With PBEsol, we obtain for NbAs$_{2}$ (C2/m, #12) (starting from the C2 structure) an enthalpy of formation of -0.60 eV per atom.